compound	symmetry	system	method	result
NiO3Si	#148	-	r2SCAN+U+rVV10	magnetic moment 0.00 μB/atom
Mg6Pt	Cmcm	(111) surface	r²SCAN	work function 3.75 eV
O4SiZn2-I	-	Ga_Si center	the study of a defect (r2SCAN, against HSE06's band edges, with one trapped carrier's self-interaction removed)	defect's formation energy in mid-gap, under the growth that favours it 1.59 eV
O9V4Zn2	#2	-	r2SCAN+U+rVV10	bulk modulus 210 GPa
LiCd2InS4	I-42m	(110) surface	r²SCAN	surface energy 0.52 J/m2
Mg4GeSi	R-3m	-	r²SCAN	formation energy -0.28 eV/atom
Cu2LiS4Sb	#121	-	r²SCAN	shear modulus 24 GPa; Young's modulus 63 GPa
LaCu4AsP2	P4/nmm	-	r²SCAN	density 6.90 g/cm³; energy above competing phases 39 meV/atom; cohesive energy 4.17 eV/atom; states at Fermi level 0.15 per eV per atom